ordered Hf$_{0.5}$Ti$_{1.5}$CSb (No. 156) by r2SCAN -> real relative permittivity (n² − k²) at 633 nm -3.6, ε$_2$ at 633 nm 21